Task: estimate the TM result for an Al dopant on a Ge site (Al_Ge) in Sc4GeS2 in P21/m, no. 11 (sublattice concentration 1/4).
Answer: DOS near EF (about ±0.4 eV) 0.644 states/eV per atom

Task: estimate the HSE06 result for a Co dopant on a Ru site (Co_Ru) in intermetallic RuCuAl4 in I4/mmm, no. 139 (sublattice concentration 1/4).
Answer: DOS near EF (about ±0.4 eV) 0.354 states/eV per atom

Q: What does PBEsol give for a W dopant on a Ni site (W_Ni) (site 1 of 2) in lanthanum nickel oxide (La4Ni3O8) in I4/mmm, no. 139 (sublattice concentration 1/6)?
A: The DOS near EF (about ±0.4 eV) is 0.284 states/eV per atom, the spin polarization around the Fermi energy is -23.22 % and the total magnetic moment per cell is 1.742 μ_B.

Q: What does PBEsol give for a neutral vacancy on the Ir sublattice (V_Ir) in intermetallic Y3Ir2Pd in Cmmm, no. 65 (24 atoms/cell)?
A: The DOS near EF (about ±0.4 eV) is 0.498 states/eV per atom.

Q: What does r2SCAN give for ZrTiV2N4 in R3m?
A: The DOS near EF (about ±0.4 eV) is 0.601 states/eV per atom.

Q: What does HSE06 give for yttrium hafnium zirconium nitride (Y2HfZrN4) in P2/m, no. 10?
A: The DOS near EF (about ±0.4 eV) is 0.195 states/eV per atom.

Q: What does r2SCAN give for Pt substituting for Ru in MgRuFeP2 in I-4m2 (1 in 5)?
A: The DOS near EF (about ±0.4 eV) is 0.399 states/eV per atom.

Q: What does PBEsol give for Mg8Ru3RhIr2Au2 in Pm, no. 6 (remark: doubtful: the average over energy may be far from the value at the Fermi level itself, and can even change the other way)?
A: The DOS near EF (about ±0.4 eV) is 0.906 states/eV per atom.

Task: estimate the SOGGA result for tantalum nickel phosphide (TaNi4P2) in P42/mnm, no. 136.
Answer: DOS near EF (about ±0.4 eV) 0.653 states/eV per atom

Q: What does LDA give for SnGe2Si4 in P1, no. 1?
A: The DOS near EF (about ±0.4 eV) is 0.100 states/eV per atom.

Task: estimate the PBEsol result for a Pd dopant on an Al site (Pd_Al) in D0c Pt3Al (25% Pd doping).
Answer: DOS near EF (about ±0.4 eV) 0.875 states/eV per atom

Task: estimate the vdW-DF3-opt1 result for a Hf dopant on a vanadium site (Hf_V) in intermetallic VRu2Zn in P4/mmm, no. 123 (12.5% Hf doping).
Answer: DOS near EF (about ±0.4 eV) 0.748 states/eV per atom

Task: estimate the PBEsol result for a H dopant on an O site (H_O) in corundum-type Ti2O3 (16.7% H doping) (remark: doubtful: the average over energy may be far from the value at the Fermi level itself, and can even change the other way).
Answer: DOS near EF (about ±0.4 eV) 0.510 states/eV per atom

Task: estimate the r2SCAN result for an Y dopant on a Sc site (Y_Sc) in ScGeSe in P4/nmm, no. 129 (12.5% Y doping) (remark: doubtful).
Answer: DOS near EF (about ±0.4 eV) 0.334 states/eV per atom

Q: What does OFR2 give for intermetallic InCu3Ni2Sn2 in C2/m, no. 12 (remark: doubtful: the cells may differ in a second way, such as a distortion that only some of them made, so their differences needn't come from the stated change)?
A: The DOS near EF (about ±0.4 eV) is 0.340 states/eV per atom.

Task: estimate the LDA result for neutral interstitial P (P_i) in barium platinum phosphide (BaPt2P2) in I4/mmm, no. 139 (25 atoms/cell).
Answer: DOS near EF (about ±0.4 eV) 0.393 states/eV per atom